First-principles data

Na3BiO4 [P2/c, #13], neutral O vacancy (VO)
functional: r2SCAN+rVV10
ΔM_tot per vacancy: 0.00 μB

LaZnAsTe [P3m1, #156], neutral Te vacancy (VTe)
functional: r2SCAN+rVV10
ΔM_tot per vacancy: 0.00 μB

Li2Sr2Mg2SiTe3 [P-3m1, #164], neutral Te vacancy (VTe)
functional: r2SCAN
ΔM_tot per vacancy: 0.00 μB

Mg4W3TeO16 [P2, #3], neutral O vacancy (VO)
functional: r2SCAN
ΔM_tot per vacancy: 0.00 μB

Bi6Zn2Te4Se2S5 [P-3m1, #164], neutral Zn vacancy (VZn)
functional: r2SCAN+rVV10
ΔM_tot per vacancy: 0.00 μB

Hf3Pt3In2Sb [Imm2, #44], neutral In vacancy (VIn)
functional: r2SCAN
ΔM_tot per vacancy: 0.00 μB

Sr3Ca2As2Te2 [R-3m, #166], neutral Te vacancy (VTe)
functional: r2SCAN+rVV10
ΔM_tot per vacancy: 0.00 μB

Li4Mg2SiSe2 [P-3m1, #164], neutral Se vacancy (VSe)
functional: r2SCAN
ΔM_tot per vacancy: 0.00 μB

Sm5Ag2Sb [I4/mcm, #140], neutral Sb vacancy (VSb)
functional: r2SCAN+rVV10
remark: 4f moments left out
ΔM_tot per vacancy: 0.00 μB

Al2TeO6 [P42/mnm], neutral O vacancy
functional: r2SCAN
ΔM_tot per vacancy: 0.00 μB

Hf3NiPt2 [Pnma], neutral Ni vacancy
functional: r2SCAN
ΔM_tot per vacancy: 0.00 μB

L12 FePd3 [Pm-3m, #221], neutral Fe vacancy (VFe)
functional: r2SCAN
ΔM_tot per vacancy: -3.64 μB